Computed values

Crystal, Space group, System, Method, Result
In4N3As, P3m1, -, GGA-PBEsol, lowest Γ-point phonon frequency excluding acoustic modes (imaginary reported as negative) 32.81 1/cm
monoclinic AlGaIn₂P₃Sb, Cm, +1% equibiaxial strain in (001), GGA-PBEsol, lowest Γ-point phonon frequency excluding acoustic modes (imaginary reported as negative) 56.51 1/cm
rhombohedral RhRbSe₂, R3m, -, GGA-PBEsol, lowest Γ-point phonon frequency excluding acoustic modes (imaginary reported as negative) 74.02 1/cm; average lattice thermal conductivity at 300 K 4.971 W m⁻¹ K⁻¹; κ_L perpendicular to c at 300 K 6.412 W m⁻¹ K⁻¹; lattice thermal conductivity κ_L along c at 300 K 2.091 W m⁻¹ K⁻¹; mean κ_lat of the monoisotopic crystal at T = 300 K 5.045 W m⁻¹ K⁻¹
orthorhombic SnRbH, Ama2, -, r²SCAN, lowest Γ-point phonon frequency excluding acoustic modes (imaginary reported as negative) 39.15 1/cm
trigonal AlInPAs, P3m1, under +4.5% shear between [11̄00] and [0001], r²SCAN, lowest Γ-point phonon frequency excluding acoustic modes (imaginary reported as negative) 43.57 1/cm; average high-frequency dielectric constant 8.933; long-wavelength index of refraction (isotropic average) 2.989
monoclinic La₆As₃P, Cm, [100] axis strained uniaxially by +0.5%, SevenNet-0 (machine-learned potential), lowest Γ-point phonon frequency excluding acoustic modes (imaginary reported as negative) 51.65 1/cm
orthorhombic In₃Zn₃Pt₂PdZr₃, Imm2, -, r²SCAN, lowest Γ-point phonon frequency excluding acoustic modes (imaginary reported as negative) 34.87 1/cm
Nb, Fddd, "+1.5% biaxial strain in the (010) plane, other dimensions held", EAM (force field), lowest Γ-point phonon frequency excluding acoustic modes (imaginary reported as negative) 99.04 1/cm